Calculated properties

crystal; case; functional; remark; segregation energy from substitutional solution in the CuAl2 bulk (negative when the solute is bound) [eV]
substitutional Ag on Cu sites at the (101)[010] symmetric tilt grain boundary of θ-phase CuAl2; substituting for Cu on the boundary plane, one solute atom per 0.92 nm²; r2SCAN meta-GGA; "not checked against measurements; a lower structure of the clean boundary exists"; -0.23